PBEsol gives Al2GaScO6 [No. 146] (uniaxial [0001] strain of +1.5%) a length of lattice vector a of 4.964 Å, a c lattice constant of 13.44 Å, a crystallographic density D_x of 4.595 g cm⁻³, a mean nearest-neighbor separation of 1.903 Å, a distance from gallium to the closest atom in its first coordination shell of 1.951 Å and a longest Ga–neighbour distance in the first coordination sphere of 2.078 Å.

PBEsol predicts that PtHf3 [No. 194] (at 5 GPa) has a length of lattice vector a of 5.879 Å, a c lattice constant of 4.988 Å, a crystallographic density D_x of 16.25 g cm⁻³ and a mean nearest-neighbor separation of 2.875 Å.